crystal & symmetry & functional & heat of formation [eV atom⁻¹] \\
\hline
tetragonal Rh$_2$Pd$_2$AuIn$_6$ & P4/mmm & PBE & -0.34 \\